Simulation summary

Q: What does transition-state theory on rev-vdW-DF2//r2SCAN+rVV10 give for the etch step (*Si)(*SiH)2SiH + H2O(g) → (*Si)(*SiH)SiH(OH) + *SiH2 (H2O breaking the Si-Si chain bond) on (110) surface of silicon with every outermost atom terminated by a single hydrogen atom (in-plane cell area of 1.25 nm²) (remark: r2SCAN+rVV10 missed its lab check on barriers)?
A: The log₁₀ of the barrier-crossing rate (s⁻¹ per free site) from the gas phase at 25 °C and 1 Torr is -24.3, the log₁₀ of the barrier-crossing rate (s⁻¹ per free site) from the gas phase at 250 °C and 1 Torr is -12.8, the log₁₀ of the barrier-crossing rate (s⁻¹ per free site) from the gas phase at 600 °C and 1 Torr is -6.6 and the base-10 logarithm of the first-order rate constant in s⁻¹ for reaction of the adsorbed reactant at 25 °C is -17.9.

Task: estimate the RPBE//rev-vdW-DF2 result for Cl atom transfer from adsorbed SiCl3N(CH3)2 to the Si-terminated Mo3Si(110) surface, leaving SiCl2N(CH3)2* (remark: an adsorbed state has a lower form, perhaps behind a barrier; the reactant is unbound in this method, so this means little).
Answer: intrinsic activation energy of the surface step, from the adsorbed reactant 0.66 eV

Q: What does scalar-relativistic ωB97M-V give for the As–Ru pair (neutral atoms, isolated) (lowest electronic state found, relative to the separated-atom limit) (remark: not checked against measurements)?
A: The interaction potential at an internuclear distance of 0.7 Å is 667.7 eV, the interaction potential at an internuclear distance of 0.8 Å is 408.8 eV, the interaction potential at an internuclear distance of 0.9 Å is 257.3 eV, the interaction potential at an internuclear distance of 1 Å is 163.0 eV, the interaction potential at an internuclear distance of 1.1 Å is 102.4 eV and the interaction potential at an internuclear distance of 1.2 Å is 62.93 eV.

Task: estimate the LAK on r2SCAN geometries result for an O atom (bonded to 2 In and 2 Zn at 2.01 to 2.14 Å) in amorphous InGaZnO4 (defect-free, quenched sample 5) (remark: such values missed their lab check; a learned potential made the glass).
Answer: ¹⁷O quadrupolar coupling constant C_Q -3.12 MHz

Task: estimate the PBE0-D3(BJ)/SMD//B3LYP-D4 result for the aqueous oxidation of the Si-Si bond of Si(OH)3-SiH3 (a cluster model of silicon) by ClO⁻ (3 further explicit waters, etchant at 1 mol/L, one-step oxidation) (remark: this method missed its lab check).
Answer: ΔGRC relative to isolated reactants (T = 25 °C) 4.9 kJ mol⁻¹, Gibbs energy of the transition state relative to the separated reactants (2 Si-O bonds form, Si-Si breaks and O-Cl breaks, 25 °C) 40.5 kJ/mol and Gibbs free energy of the product complex relative to the separated reactants at 25 °C -501.2 kJ mol⁻¹

Task: estimate the r2SCAN ΔSCF on r2SCAN+rVV10 geometries result for a C atom (in C6H5CoO; bonded to H, 2 C and Co; one of 5 alike) of reacted CoCp(CO)2 (split into C6H5CoO (on W) and CO (on W)) on adsorbate-free W(110) (adsorbed at a surface density of 0.88 × 10¹⁴ per cm²) (remark: its lab check passed, but had no case like this; other products may be lower).
Answer: BE(C 1s) relative to the Fermi edge with single-line experimental calibration 284.56 eV

Task: estimate the RPBE result for AlAs (space group F-43m, no. 216) ([100] tensile deformation with full transverse and shear relaxation).
Answer: true stress σ at a tensile strain of 30% 20.8 GPa, true stress σ at a tensile strain of 32.5% 21.1 GPa, true stress σ at a tensile strain of 35% 20.9 GPa and true stress σ at a tensile strain of 37.5% 19.6 GPa

Task: estimate the HSE06 result for F on N's site in wurtzite GaN (space group P63mc) (net spin 1 μB at charge +1 and 0 μB at charge 0) (remark: one charge is never the lowest (negative U); such values missed their lab check).
Answer: ΔE_rel at q = +1, initial geometry q = 0 1.25 eV, Huang–Rhys factor on the q = +1 potential energy surface, starting from the q = 0 structure 64, effective vibrational energy ħΩ of the charge +1 state along the +1/0 configuration coordinate 18 meV, ΔE_rel at q = 0, initial geometry q = +1 0.93 eV, Huang–Rhys factor on the q = 0 potential energy surface, starting from the q = +1 structure 35 and effective vibrational energy ħΩ of the charge 0 state along the +1/0 configuration coordinate 23 meV

Task: estimate the r2SCAN+rVV10 result for antipolar orthorhombic (Pbca) Hf0.5Zr0.5O2 doped with 6.25 cat.% Mn, charge-compensated by oxygen vacancies on 3.12% of the O sites (zero stress, one Hf15Zr15Mn2O62 special quasirandom structure (SQS)) (remark: not checked against measurements).
Answer: min(apc, bpc, cpc) 5.003 Å, middle pseudocubic lattice parameter 5.089 Å and longest pseudocubic axis 5.236 Å

Q: What does scalar-relativistic r2SCAN give for the Mn–Ge pair (neutral atoms, isolated) (classical trajectories on the repulsive branch of the lowest potential curve found, at the stated c.m. energy) (remark: not checked against measurements)?
A: The elastic momentum-transfer cross section Qm at 100 eV is 3.65 Å², the elastic momentum-transfer cross section Qm at 300 eV is 2.24 Å², the elastic momentum-transfer cross section Qm at 1000 eV is 1.15 Å² and the elastic momentum-transfer cross section Qm at 3000 eV is 0.587 Å².

Q: What does rev-vdW-DF2//r2SCAN+rVV10 give for the reaction OH* + FC6H4NH2 → C6H5FN* + H2O on amorphous SiO2 with 4.1 OH per nm² (1.45 nm² cell) (remark: r2SCAN+rVV10 missed its lab check on barriers; one patch of a glass that a learned potential made; the slab has a lower form)?
A: The ΔE‡ (from the adsorbed state) is 1.58 eV and the ETS − E(separated reactants) is 0.51 eV.

Q: What does harmonic transition-state theory on RPBE//rev-vdW-DF2 give for the reaction Rh(acac)(CO)* → Rh(acac)* + CO* on Rh(211) (acac: acetylacetonate)?
A: The lg(k_fwd/s⁻¹) at 200 °C is 6.7, the lg(k_fwd/s⁻¹) at 300 °C is 7.6, the lg(k_fwd/s⁻¹) at 400 °C is 8.3 and the lg(k_rev/s⁻¹) at 300 °C, site-normalised, unit coverages is 6.9.

Task: estimate the transition-state theory on rev-vdW-DF2//r2SCAN+rVV10 result for the reaction [C4H4N]* + HfCp(NMe2)3 → NMe2* + [C4H4N]Hf(C5H5)(NMe2)2* (HfCp(NMe2)3 = (cyclopentadienyl)tris(dimethylamido)hafnium) at a full inhibitor layer of pyrrole (bound by pyrrole → C4H4N* + ½ H2; 4.0 per nm²), less one molecule per cell, on clean copper (111) surface (10 Pa gas pressure, 1.48 nm² cell) (remark: not checked against measurements; a product has no bond to the surface, and might desorb; from a constrained structure, not a true saddle; the product can fall back, so it assumes a further step that takes 1 s; with estimated vibrations).
Answer: log10 of the site-normalized net reaction rate in s⁻¹ at 150 °C, with competing channels neglected -4.8, log10 of the site-normalized net reaction rate in s⁻¹ at 250 °C, with competing channels neglected -6.9 and log10 of the site-normalized net reaction rate in s⁻¹ at 350 °C, with competing channels neglected -8.2

Task: estimate the RPBE//r2SCAN+rVV10 result for a neutral Ge atom on Si's site in hydrogen-terminated Si(001)-2×1 surface, in-plane strain +3.0% (positive = tensile) (surface supercell of 2.51 nm²) (remark: r2SCAN+rVV10 missed its lab check).
Answer: E(layer 6) − E(layer 9) 0.00 eV

Task: estimate the transition-state theory on r2SCAN+rVV10 result for the reaction O-H* + HfCp(NMe2)3 → O-Hf(C5H5)(NMe2)2* + HNMe2 (HfCp(NMe2)3 = (cyclopentadienyl)tris(dimethylamido)hafnium) at a full inhibitor layer of butanoic acid (bound by nPrCOOH + OH* → C4H7O2* + H2O; 5.0 per nm²), less one molecule per cell, on amorphous HfO2 with 6.7 OH per nm² (1.19 nm² cell, gas at 10 Pa) (remark: not checked against measurements; a surface atom is drawn up, over an unknown barrier; an unconfirmed saddle; one patch of a glass that a learned potential made; with estimated vibrations).
Answer: activation energy of the reaction from the adsorbed state, from the local Arrhenius slope at 250 °C 1.83 eV, log10 of the forward prefactor in s⁻¹ at 250 °C, with the adsorbed state as the initial state 10.6, decadic logarithm of the rate coefficient in s⁻¹ for reaction out of the adsorbed state at 250 °C -7.1, log10(k_rev/s⁻¹) at 250 °C 8.0 and log10 of the reaction probability at 250 °C -17.9

Q: What does rev-vdW-DF2 give for SiCl2OH(a) → SiCl2(a) + OH(a) on the (110) face of CsCl-prototype RuSi terminated by both Ru and Si (remark: not checked against measurements)?
A: The reaction energy with each species adsorbed separately is 0.78 eV.